We ran r2SCAN+rVV10 on Ba$_2$As (I4/mmm) and found that its formation energy per atom is -1.08 eV atom⁻¹. When La$_2$Ir$_3$Al (R$\bar{3}$m) is calculated with DFT-r2SCAN, the mean atomic volume is 19.2 Å3/atom. When Ca$_2$Pd$_3$Ge (R$\bar{3}$m) is calculated with DFT-r2SCAN, the net magnetic moment μ is 0.00 μB/atom. We ran DFT-r2SCAN on Na$_2$Ga$_3$N$_3$ (P3m1) and found that its net magnetic moment μ is 0.04 μB/atom. We ran DFT-PBEsol on Sr$_2$CaNiSi (P$\bar{6}$m2) and found that its formation energy per atom is -0.29 eV atom⁻¹. We ran r2SCAN, of the electrons alone, at long wavelengths on Li$_2$TiGeO$_5$ (Pmn2$_1$) and found that its optical refractive index is 1.870 and its birefringence is 0.088. We ran DFT-r2SCAN on BaTaNbO$_6$ (Pmc2$_1$) (remark: without LO-TO splitting) and found that its ω$_{max}$(Γ) is 838 1/cm. When NiMnIn2O6 (P21/c) is calculated with r2SCAN+U, the minimum splitting between the top two valence bands near the VBM is 0.00 eV, the hole effective mass in the lightest direction is 1.00 m0, the largest principal effective mass of holes is 11.05 m0, the energy separation between the highest and second-highest valence bands at the VBM k-point is 0.16 eV, the abs(E$_c$↑ − E$_c$↓) is 0.48 eV and the energy separation between the VBM and the opposite-spin valence band edge is 0.64 eV. We ran DFT-PBEsol on Ca$_2$InN (Cmcm) and found that its formation energy per atom is -0.76 eV atom⁻¹. When NaVN2 (I-42d) is calculated with DFT-r2SCAN, the density ρ is 3.15 g cm⁻³ and the E$_{coh}$ is 4.74 eV atom⁻¹. We ran DFT-HSE06 on Lu$_3$In$_3$SiF$_{22}$ (R$\bar{3}$) and found that its computed electronic band gap is 7.60 eV. When BaZrGe$_3$O$_9$ (P$\bar{6}$c2) is calculated with DFT-r2SCAN, the highest piezoelectric coupling k² for thickness-longitudinal vibration is 0.0 %, the highest longitudinal piezoelectric charge constant is 0.6 pC/N, the maximum longitudinal piezoelectric constant e$_{33}$ is 0.05 C/m2, the max. clamped-film piezoelectric constant e31,f is 0.07 C/m2, the maximum longitudinal piezoelectric voltage coefficient is 7.3 mV m/N and the maximum energy harvesting figure of merit e$_{31}$,f²/ε is 0.1 GPa.